- a-InGaZnO₄ model prepared by cooling at 270 K/ps, O atom (neighbours Ga at 1.86 Å (which has 4 O), In at 2.13 Å (4 O), In at 2.14 Å (5 O); 2.62 Å from the defect) at an O vacancy (charge +1; the missing O was bonded to 2 In, 1 Ga and 1 Zn; nearest metals Ga at 1.9 Å, Zn at 2.0 Å, In at 2.2 Å, In at 2.3 Å and In at 3.7 Å): HSE06 on r²SCAN geometries (remark: a learned potential made the glass; it may ionize in a larger cell; this form is never the stable one in HSE06) s-channel spin population in the atom's projector augmented-wave sphere 0.016 electrons, p contribution to the atom's net spin in its projector augmented-wave (PAW) sphere 0.022 electrons